First-principles data

PBEsol on HSE06 geometries predicts that Y replacing Hf in m-hafnia (charge +1, spin 1, about C1 symmetry, nucleus: Hf with 7 O at 2.04 to 2.18 Å, 3.82 Å from the atom with the most spin) (remark: a lower, rearranged state exists; the isotropic part lacks core polarization) has an isotropic hyperfine coupling constant of ¹⁷⁷Hf of -9.51 MHz and a ¹⁷⁷Hf anisotropic hyperfine parameter b (A∥ = a + 2b) of 0.18 MHz.